Simulation summary

Compound, Symmetry, Case, Functional, Remark, Result
VN, "P-6m2, hexagonal", "vacancy-mediated gold diffusion, substituting for N, as a complex with a vacant N site", optB86b-vdW on r²SCAN geometries, not checked against measurements; an upper bound; activation energies built on it missed their lab check, "activation energy for migration within the (001) plane 3.62 eV; upper limit on the migration energy for diffusion in all three dimensions 3.68 eV; E_saddle,max (solute hops) − E_min (solute–vacancy pair) 1.65 eV"
V2N, "P-31m, trigonal", molybdenum hopping between interstitial positions, optB86b-vdW on r²SCAN geometries, not checked against measurements, "activation energy for migration within the (001) plane 1.13 eV; activation energy for migration in three dimensions 1.39 eV; solution energy at the highest saddle point, relative to bulk Mo 7.25 eV"
α-W, -, "V_W-mediated Pd_W diffusion, path: the lowest for long-range travel", DFT-PBEsol, -, migration energy 1.70 eV
Ta4N3, "I4/mmm, tetragonal", "germanium hopping between interstitial positions, NaCl-derived structure with ordered structural vacancies", RPBE on r²SCAN geometries, not checked against measurements; a lower path may be missing, "activation energy for migration within the (001) plane 4.47 eV; upper limit on the migration energy for diffusion in all three dimensions 5.08 eV; solution energy at the highest saddle point, relative to bulk Ge 8.81 eV"
Al3Ru2, "I4/mmm, tetragonal", "vacancy-mediated germanium diffusion, from substitutional Ge on the Ru sublattice plus an Ru vacancy, the most stable pair having Ge on an Al site", optB86b-vdW on r²SCAN geometries, not checked against measurements; an upper bound; activation energies built on it missed their lab check, "activation energy for migration within the (001) plane 3.26 eV; upper limit on the migration energy for diffusion in all three dimensions 5.92 eV; E_saddle,max (solute hops) − E_min (solute–vacancy pair) 2.21 eV"
IrSi, "Pnma, orthorhombic", "copper hopping between interstitial positions, lattice constants ordered as b < a < c", RPBE on r²SCAN geometries, not checked against measurements, "migration energy along [010] 0.98 eV; activation energy for migration within the (100) plane 1.39 eV; activation energy for migration in three dimensions 1.43 eV; solution energy at the highest saddle point, relative to bulk Cu 2.59 eV"
Ta2AlC, P63/mmc, "Na migration by the vacancy mechanism, on Al's site, paired with a vacancy of Al", DFT-r2SCAN, not checked against measurements; activation energies built on it missed their lab check, "activation energy for migration within the (001) plane 0.88 eV; E_saddle,max (solute hops) − E_min (solute–vacancy pair) 0.76 eV"
Mo_ad on the Si-terminated (101) surface of MoSi2 (C11b), -, "unreconstructed surface, lowest-energy termination", DFT-r2SCAN, this method missed its lab check on pure metals' adatoms; a lower path may exist; this ideal face wouldn't be stable in equilibrium, migration barrier perpendicular to [010] 1.65 eV
RhSi, "Pnma, orthorhombic", "molybdenum hopping between interstitial positions, lattice constants ordered as b < a < c", optB86b-vdW on r²SCAN geometries, not checked against measurements, "migration energy along [010] 0.90 eV; activation energy for migration in three dimensions 1.44 eV; solution energy at the highest saddle point, relative to bulk Mo 4.93 eV; relative energy of the true interstitial configuration, referenced to the most stable configuration with the atom on a host site 0.39 eV; migration barrier for purely interstitial diffusion, without occupying a host lattice site 1.14 eV"
diffusion of the pair of substitutional In and a vacancy on Ni sites along the Σ3 (111)[1-10] symmetric tilt grain boundary in CsCl-type NiAl, -, -, DFT-r2SCAN, not checked against measurements; a lower path may exist, "migration barrier along [1-10] 3.00 eV; migration barrier along [11-2] 3.00 eV; minimum migration barrier over directions, relative to the bulk value 0.26 eV; migration barrier in the easiest direction minus the bulk's, plus the segregation energy -1.46 eV"
Ir, "Fm-3m, cubic", "vacancy-mediated osmium diffusion, substituting for Ir, as a complex with a vacant Ir site", RPBE on r²SCAN geometries, not checked against measurements, "activation energy for migration in three dimensions 3.00 eV; E_saddle,max (solute hops) − E_min (solute–vacancy pair) 3.00 eV; solute–vacancy binding enthalpy at 0 K (positive when the pair is bound) 0.00 eV"
c-BN, -, "silicon hopping between interstitial positions, path: the lowest for long-range travel, charge 0", DFT-r2SCAN, not checked against measurements, "migration energy 5.79 eV; pressure derivative of the migration barrier, dE_m/dP 2.8 Å^3; biaxial strain sensitivity of the activation energy for migration, (001) plane, tension positive, signed minimum over orientations -152 meV/%; dE_m/dε for in-plane biaxial strain, (001) plane (ε > 0 in tension, max. over orientations) -84 meV/%; smallest signed change in migration barrier per unit tensile strain over all orientations, uniaxial stress along [110] -506 meV/%; maximum strain derivative of the migration barrier over orientations, uniaxial stress along [110] (tensile strain positive) 353 meV/%"